Computed values

Calculations on Sb at the Pb position (Sb(Pb)) (6-fold site) in Pb2O3 (R-3) (1 in every 16 substituted) with r2SCAN-L (remark: doubtful: it includes the strain energy of another functional's geometry) yield a substitution energy of -1.29 eV.

Calculations on Hg at the Zn position (Hg(Zn)) in SrPt2ZnIn (I-4m2) (1 in every 5 substituted) with r²SCAN yield a substitution energy of 0.49 eV.

Calculations on Ag at the Mg position (Ag(Mg)) in wurtzite MgSe (P63mc) (1 in every 24 substituted) with r2SCAN+D3(BJ) (remark: doubtful: it includes the strain energy of another functional's geometry) yield a substitution energy of 3.91 eV.

With r²SCAN, we obtain for Co at the Si position (Co(Si)) in B20 NiSi (1 in every 16 substituted) a substitution energy of -1.11 eV.

Calculations on W substituting for V in CaV2O6 (C2/m) (1 in 6) with r²SCAN (remark: doubtful: it includes the strain energy of another functional's geometry) yield a substitution energy of 1.46 eV.

With GGA-PBEsol, we obtain for In at the Zr position (In(Zr)) in c-Zr3N4 (I-43d) (1 in every 12 substituted) a substitution energy of 6.10 eV.

Calculations on Pd substituting for Ni in NiAl3 (Pnma) (1 in 8) with LDA (remark: doubtful: it includes the strain energy of another functional's geometry) yield a substitution energy of -0.20 eV.

Calculations on La at the Ti position (La(Ti)) in cubic Ti2C (1 in every 32 substituted) with MACE-MPA-0 (machine-learned potential) yield a substitution energy of 2.52 eV.

Calculations on Sr substituting for La in LaTi2O6 (I-42m) (1 in 4) with PET-MAD-S 1.6 (machine-learned potential) yield a substitution energy of 3.74 eV.

Calculations on Al substituting for Ge (next to 2 Ni, 2 Pt and 6 Ti) in Ti3Pt2NiGe3 (Imm2) (1 in 12) with HSE (remark: doubtful: it includes the strain energy of another functional's geometry) yield a substitution energy of 0.97 eV.

Calculations on Nb substituting for Ti (site 1 of 3) in Ti3TaAl8 (Amm2) (1 in 9) with r²SCAN yield a substitution energy of 0.21 eV.

With HSE, we obtain for In at the vanadium position (In(V)) (4-fold site) in Sc2VO5 (I-4) (1 in every 5 substituted) (remark: doubtful: it includes the strain energy of another functional's geometry) a substitution energy of 4.45 eV.

With PET-OMat-S (machine-learned potential), we obtain for Ge at the Al position (Ge(Al)) (10-fold site) in LaMn4Al8 (C2/m) (1 in every 16 substituted) (remark: not the ground state) a substitution energy of 0.14 eV.

Calculations on Sb substituting for Si in Ti6Ge2Si (P31m) (1 in 6) with r2SCAN+SOC yield a substitution energy of 1.39 eV.

Calculations on Sn substituting for Ge in Ag2HgGeSSe3 (Cm) (1 in 4) with HSE (remark: doubtful: it includes the strain energy of another functional's geometry) yield a substitution energy of -0.22 eV.

With GGA-PBEsol, we obtain for W at the vanadium position (W(V)) in VAl2B2O7 (R32) (1 in every 4 substituted) a substitution energy of 5.11 eV.

With r²SCAN, we obtain for Al substituting for B (next to 3 N) in B5N4As (Imm2) (1 in 25) (remark: doubtful: the cell isn't fully relaxed) a substitution energy of 1.07 eV.

With r²SCAN, we obtain for Sn at the Mg position (Sn(Mg)) in SrMgIn2Al (I-4m2) (1 in every 5 substituted) a substitution energy of 0.56 eV.

Calculations on Ta at the W position (Ta(W)) (site 1 of 2) in W2VSnS8 (Cm) (1 in every 4 substituted) with r2SCAN+rVV10 (remark: doubtful: it includes the strain energy of another functional's geometry) yield a substitution energy of -1.34 eV.

With mBEEF, we obtain for In at the Ga position (In(Ga)) in VRh3Ga2 (P4/mmm) (1 in every 8 substituted) (remark: doubtful: it includes the strain energy of another functional's geometry) a substitution energy of 1.19 eV.

Calculations on Se at the P position (Se(P)) (site 3 of 3) in Ga8P7As (Fmm2) (1 in every 14 substituted) with r²SCAN (remark: doubtful) yield a substitution energy of 0.92 eV.

Calculations on Ni at the Cu position (Ni(Cu)) in Ti5Cu (Cmmm) (1 in every 6 substituted) with r²SCAN yield a substitution energy of -0.31 eV.

Calculations on Si at the As position (Si(As)) (site 2 of 5) in Ga2Al4As5Sb (Cm) (1 in every 15 substituted) with r²SCAN yield a substitution energy of 1.98 eV.

With HSE, we obtain for Ge at the Ni position (Ge(Ni)) in Cu3Au-type MnNi3 (1 in every 24 substituted) a substitution energy of -0.90 eV.

Calculations on Tc at the Ru position (Tc(Ru)) in C54 RuAl2 (1 in every 8 substituted) with GGA-PBEsol yield a substitution energy of 0.92 eV.

Calculations on Co at the Cu position (Co(Cu)) in PtCuTe4 (P2/m) (1 in every 8 substituted) with HSE yield a substitution energy of -0.44 eV.

Calculations on As substituting for Se (site 5 of 5) in ZrSSe (P3m1) (1 in 15) with HSE06+D3(BJ) (remark: doubtful: it includes the strain energy of another functional's geometry) yield a substitution energy of 2.45 eV.

With HSE, we obtain for C at the Zn position (C(Zn)) in ZnTe (P6422) (1 in every 12 substituted) a substitution energy of 6.23 eV.

Calculations on Cr at the Mg position (Cr(Mg)) in MgO (Fm-3m) (1 in every 27 substituted) with r2SCAN+rVV10 yield a substitution energy of 3.08 eV.

Calculations on S at the I position (S(I)) in Cu2HgI4 (P-42m) (1 in every 16 substituted) with HSE (remark: doubtful: it includes the strain energy of another functional's geometry) yield a substitution energy of 1.47 eV.

Calculations on As at the Si position (As(Si)) in SrRh2SiGe (Cmme) (1 in every 6 substituted) with rev-vdW-DF2 (remark: doubtful: it includes the strain energy of another functional's geometry) yield a substitution energy of 0.37 eV.

With HSE, we obtain for Ge substituting for Al in Ca3Al3Si2TaO14 (P321) (1 in 9) a substitution energy of 5.91 eV.